With B2GP-PLYP-D3(BJ)//ωB97X-D3(BJ), we obtain for dissociative electron attachment to gas-phase IrF(CO)3 yielding F⁻ and Ir(CO)3 (remark: not checked against measurements) a thermodynamic threshold (T = 0 K) of 1.28 eV. With ωB97M-V//ωB97X-D3(BJ), we obtain for the gas-phase dissociative electron attachment e⁻ + SiH(NHtBu)2 → Si(NHtBu)2 + H⁻ (remark: not checked against measurements) a thermodynamic threshold (T = 0 K) of 0.82 eV. With r2SCAN-D4//ωB97X-D3(BJ), we obtain for the gas-phase dissociative ionization e⁻ + HfF4(py) → HfF3(py)⁺ + F + 2 e⁻ (py: pyridine) (remark: not checked against measurements) a thermodynamic threshold (T = 0 K) of 12.19 eV. Calculations on the capture of a free electron by vapor-phase YBr2(NH2) with dissociation to YBr2⁻ + NH2 with PBE0-D3(BJ)//ωB97X-D3(BJ) (remark: not checked against measurements) yield a thermodynamic threshold (T = 0 K) of 2.77 eV. With PBE0-D3(BJ)//ωB97X-D3(BJ), we obtain for the F⁻ + Ti(NH3)⁺ ion-pair channel of gas-phase TiF(NH3) under electron impact (remark: not checked against measurements; a ground state's spin is unsure) a thermodynamic threshold (T = 0 K) of 8.11 eV. With r2SCAN-D4//ωB97X-D3(BJ), we obtain for the gas-phase dissociative ionization e⁻ + MoCp(CO) → MoCp⁺ + CO + 2 e⁻ (remark: not checked against measurements; a ground state's spin is unsure) a thermodynamic threshold (T = 0 K) of 8.32 eV. With CCSD(T)//ωB97X-D3(BJ), we obtain for the gas-phase dissociative ionization e⁻ + NiCpH → NiCp⁺ + H + 2 e⁻ (remark: not checked against measurements) a thermodynamic threshold (T = 0 K) of 9.69 eV. With PBE0-D3(BJ)//ωB97X-D3(BJ), we obtain for dissociative electron attachment to gas-phase GaClI yielding I⁻ and GaCl (remark: not checked against measurements) a thermodynamic threshold (T = 0 K) of -1.93 eV. Calculations on the gas-phase dissociative ionization e⁻ + VCl3(NHMe) → VCl2(NHMe) + Cl⁺ + 2 e⁻ with r2SCAN-D4//ωB97X-D3(BJ) (remark: not checked against measurements) yield a thermodynamic threshold (T = 0 K) of 16.83 eV. With r2SCAN-D4//ωB97X-D3(BJ), we obtain for the gas-phase ion-pair formation e⁻ + RuMe(CO)2 → RuMe(CO)⁻ + CO⁺ + e⁻ (remark: not checked against measurements; a ground state's spin is unsure) a thermodynamic threshold (T = 0 K) of 14.62 eV. With CCSD(T)//ωB97X-D3(BJ), we obtain for the gas-phase ion-pair formation e⁻ + CClBrI → CClBr⁺ + I⁻ + e⁻ (remark: not checked against measurements) a thermodynamic threshold (T = 0 K) of 7.67 eV. Calculations on the gas-phase ion-pair formation e⁻ + HfCl4(py) → HfCl3(py)⁺ + Cl⁻ + e⁻ (py: pyridine) with ωB97M-V//ωB97X-D3(BJ) (remark: not checked against measurements) yield a thermodynamic threshold (T = 0 K) of 6.79 eV.